DFT results

[r2SCAN+D3(BJ)] Ga2Si4O11 (space group P-1, triclinic) (remark: without LO-TO splitting): highest Γ-point phonon frequency = 1114 cm^-1
[SevenNet-l3i5 (machine-learned potential)] RhCu2In (space group P4/mmm), +2.4% uniaxial strain along [001], other dimensions held (remark: without LO-TO splitting): highest Γ-point phonon frequency = 189 cm^-1
[r2SCAN] CePdBi (space group P63/mmc, hexagonal) (remark: without LO-TO splitting): highest Γ-point phonon frequency = 162 cm^-1
[rVV10] Sn3SSe5 (space group R3, rhombohedral), +1.2% shear, axes [1-100] and [11-20] (remark: without LO-TO splitting): highest Γ-point phonon frequency = 260 cm^-1
[r2SCAN] Zr2Ti3VO2 (space group Imm2, orthorhombic), uniaxial ε_[010] = -3.6%, ε_⊥ = 0 (remark: without LO-TO splitting): highest Γ-point phonon frequency = 564 cm^-1
[r2SCAN] Ga5AlP2As4 (space group R3, rhombohedral), under uniaxial strain of +2.4% in the [1-100] direction (remark: without LO-TO splitting): highest Γ-point phonon frequency = 407 cm^-1
[r2SCAN] Ca3GeO (space group Imma), +2.25% biaxial strain in the (001) plane, other dimensions held (remark: without LO-TO splitting): highest Γ-point phonon frequency = 367 cm^-1
[optPBE-vdW] HfAlSe (space group P4/nmm) (remark: without LO-TO splitting): highest Γ-point phonon frequency = 376 cm^-1
[PBEsol] Cu2SnTe3 (space group Imm2, orthorhombic) (remark: without LO-TO splitting): highest Γ-point phonon frequency = 184 cm^-1
[SevenNet-l3i5 (machine-learned potential)] Y3Al4Ge2 (space group P-62m, hexagonal) (remark: without LO-TO splitting): highest Γ-point phonon frequency = 315 cm^-1
[r2SCAN] Hg3SSe2 (space group P3m1, trigonal) (remark: without LO-TO splitting): highest Γ-point phonon frequency = 264 cm^-1
[PBEsol] MgBeSi2P4 (space group I-4) (remark: without LO-TO splitting): highest Γ-point phonon frequency = 524 cm^-1